Simulation summary

Compound, System, Theory, Remark, "Bader charge of O (with the core hole, counting its charge) [e]", Adsorbate's gain of Bader electrons with the core hole (which overstates the charge transfer)
"(0001)-oriented wurtzite-phase ZnO, surface-hydroxylated to 5.6 bridging OH groups/nm²", "O atom (in C2H5O3Zn; bonded to 2 O) of the adsorbed product of the step O-ZnEt* + O3 → O-Zn(OOOEt)* (earlier: ZnEt2 binds at O-H and loses Et as C2H6), coverage = 0.92/nm2", r2SCAN on r2SCAN+rVV10 geometries, "the slab has an unscreened polarization field; the product may have lower forms; less sure, as electrons probably drifted into a level that the hole pulls down", 0.00, 0.35